First-principles data

GGA-PBE run on beta-tungsten diphosphide (010) surface, t_film = 16.6 Å finished: WF = 5.1 eV